When K (bcc, Im-3m) is measured, the band gap is 0 eV (a metal, no gap). According to PBEsol, hexagonal close-packed potassium has a computed band gap of 0.00 eV. According to HSE06@PBE, a 2D sheet of tin disulfide has a computed band gap of 2.37 eV. According to TASK, CdZnSeTe in R3m has a computed band gap of 1.13 eV. At the GW (G₀W₀@PBE) level, Sb2SSeTe in No. 160 (+1.5% (0001) biaxial strain) shows a computed band gap of 0.48 eV.